Calculations on ilmenite-type sodium manganese trichloride with r2SCAN+U yield a maximum phonon frequency of 275 1/cm, an ωLO,max at Γ of 275 1/cm, a DOS-weighted average phonon frequency ωav of 153 1/cm, an equivalent Debye temperature for the first phonon frequency moment of 294 K, a width of the largest phonon bandgap of 0 1/cm and a vibrational zero-point energy of 28.5 meV/atom. With r2SCAN, we obtain for tetragonal Sb2O(SO4)2 in P4_12_12 a maximum phonon frequency of 1221 1/cm, an ωLO,max at Γ of 1221 1/cm, a DOS-weighted average phonon frequency ωav of 458 1/cm, an equivalent Debye temperature for the first phonon frequency moment of 879 K, a width of the largest phonon bandgap of 195 1/cm and a vibrational zero-point energy of 85.2 meV/atom. With r2SCAN, we obtain for monoclinic Cu2Ga2SeS3 in C2 a maximum phonon frequency of 378 1/cm, an ωLO,max at Γ of 378 1/cm, a DOS-weighted average phonon frequency ωav of 201 1/cm, an equivalent Debye temperature for the first phonon frequency moment of 386 K, a width of the largest phonon bandgap of 42 1/cm and a vibrational zero-point energy of 37.4 meV/atom. Calculations on cubic NaSr4B3N6 in Im-3m with r2SCAN yield a maximum phonon frequency of 1766 1/cm, an ωLO,max at Γ of 1746 1/cm, a DOS-weighted average phonon frequency ωav of 426 1/cm, an equivalent Debye temperature for the first phonon frequency moment of 817 K, a width of the largest phonon bandgap of 635 1/cm and a vibrational zero-point energy of 79.2 meV/atom. With r2SCAN, we obtain for cubic LiSr2(CN2)I3 in Fd-3m a maximum phonon frequency of 2091 1/cm, a DOS-weighted average phonon frequency ωav of 288 1/cm, an equivalent Debye temperature for the first phonon frequency moment of 552 K, a width of the largest phonon bandgap of 726 1/cm, a vibrational zero-point energy of 53.5 meV/atom and a specific heat cv at 298 K of 0.316 J/(g K). When ZrZn2 (Fd-3m) is measured, the Debye temperature is 327 K (cubic Laves, MgCu2 type, calorimetric, low-temperature heat capacity). With r2SCAN, we obtain for C15 ZrZn2 in Fd-3m a maximum phonon frequency of 264 1/cm, a DOS-weighted average phonon frequency ωav of 151 1/cm, an equivalent Debye temperature for the first phonon frequency moment of 289 K, a width of the largest phonon bandgap of 0 1/cm, a vibrational zero-point energy of 28.0 meV/atom and a specific heat cv at 298 K of 0.322 J/(g K). With r2SCAN, we obtain for YBiO3 in Pnma a maximum phonon frequency of 610 1/cm, an ωLO,max at Γ of 610 1/cm, a DOS-weighted average phonon frequency ωav of 269 1/cm, an equivalent Debye temperature for the first phonon frequency moment of 516 K, a width of the largest phonon bandgap of 9 1/cm and a vibrational zero-point energy of 50.0 meV/atom. Calculations on hexagonal rubidium hexafluorotitanate (Rb2TiF6) in P6_3mc with r2SCAN yield a maximum phonon frequency of 655 1/cm, an ωLO,max at Γ of 655 1/cm, a DOS-weighted average phonon frequency ωav of 240 1/cm, an equivalent Debye temperature for the first phonon frequency moment of 460 K, a width of the largest phonon bandgap of 156 1/cm and a vibrational zero-point energy of 44.6 meV/atom.